Simulation summary

1. trigonal FePb$_2$C$_6$N$_6$ [P-3]: PBEsol+DMFT calculated VBM–CBM gap 3.76 eV